Calculated properties

Within MACE-MPA-0 (machine-learned potential), LuTaS₄ in P2/c, #13 is found to have a lowest optical phonon at the zone centre (negative if imaginary) of 40.00 cm⁻¹.
MnTiF6 in R-3 was studied in DFT-r2SCAN, where its largest spin moment on one atom equals 4.392 μB.
Within DFT-r2SCAN, MgSn4Se5 in C2/m (remark: without LO-TO splitting) is found to have a highest zone-center phonon of 203 cm-1.
Within DFT-r2SCAN, V₃GeS₈ in Immm, #71 is found to have a density of states within about 0.4 eV of the Fermi level of 0.396 states/eV per atom, a spin polarisation near the Fermi level of 73.86 %, a highest zone-centre vibration of the computed cell of 409.1 cm⁻¹ and a largest spin moment on one atom of 1.448 μB.
Ag₂SnTeO₆ in R3, #146 was studied in DFT (LDA) (remark: doubtful: it includes the strain energy of another functional's geometry), where its formation energy equals -1.16 eV/atom.
LaTi2Zn4 in I4/mmm was studied in DFT-r2SCAN, where its calculated band gap equals 0.00 eV.
Mg₃ZrRh₄ in P4/mmm, #123 was studied in HISS, where its calculated band gap equals 0.00 eV.
Within DFT-r2SCAN, AgTlSe₂O₈ in C2/m, #12 is found to have a density of 5.496 g/cm³, a mean distance to the nearest neighbour of 1.753 Å, a lattice constant a of 8.454 Å, a lattice constant b of 5.692 Å, a lattice constant c of 7.513 Å and a β of the conventional cell of 90.85 °.